DFT results

1. CsLiZnO2 (I-4m2): PBEsol volume 14.8 Å³/atom